Computed values

When a B atom occupying a C lattice site adjacent to a P atom occupying a Si lattice site in 4H-SiC (ground-state structure at each charge state q) is calculated with DD-r2SCAN (remark: not checked against measurements), the lowest principal value of the elastic dipole (positive if it expands the crystal) (charge +1, Fermi level at the valence band top) is -1.9 eV, the middle principal value of the elastic dipole (positive if it expands the crystal) (charge +1, Fermi level at the valence band top) is 4.2 eV and the highest principal value of the elastic dipole (positive if it expands the crystal) (charge +1, Fermi level at the valence band top) is 7.6 eV.

When As on Si's site next to B on Si's site in alpha-quartz SiO2 (P3221) (in its lowest form at each charge) is calculated with HSEsol (remark: the supercell may bias an open shell's anisotropy; not checked against measurements), the lowest principal value of the elastic dipole (positive if it expands the crystal) (charge +1, Fermi level at the valence band top) is -6.5 eV, the middle principal value of the elastic dipole (positive if it expands the crystal) (charge +1, Fermi level at the valence band top) is -3.8 eV and the highest principal value of the elastic dipole (positive if it expands the crystal) (charge +1, Fermi level at the valence band top) is -3.3 eV.

We ran hybrid DFT (HSE06) on a C atom occupying a Si lattice site in β-Si$_3$N$_4$ (ground-state structure at each charge state q) (remark: not checked against measurements) and found that its lowest principal value of the elastic dipole (positive if it expands the crystal) (charge 0) is -19.2 eV, its middle principal value of the elastic dipole (positive if it expands the crystal) (charge 0) is -18.9 eV and its highest principal value of the elastic dipole (positive if it expands the crystal) (charge 0) is -16.8 eV.

We ran hybrid DFT (HSE06) on a Zr atom occupying a Hf lattice site in monoclinic HfO$_2$ (P2$_1$/c, #14) (ground-state structure at each charge state q) (remark: the supercell may bias an open shell's anisotropy; not checked against measurements) and found that its lowest principal value of the elastic dipole (positive if it expands the crystal) (charge -1, Fermi level at the valence band top) is 0.9 eV, its middle principal value of the elastic dipole (positive if it expands the crystal) (charge -1, Fermi level at the valence band top) is 0.9 eV and its highest principal value of the elastic dipole (positive if it expands the crystal) (charge -1, Fermi level at the valence band top) is 8.5 eV.